Crystal  Space group  Functional  Result
CrHf3N5  #2  r2SCAN  magnetic moment 0.00 μB/atom
BiCu2O3  I4/mmm  r²SCAN+rVV10  formation enthalpy -0.88 eV atom⁻¹
Sc2Fe9Ga4Si2(10-11)  #166  r2SCAN  E_surf 1.95 J m⁻²
BaCu3NbO5  P-1  HSE06  calculated bandgap energy 2.05 eV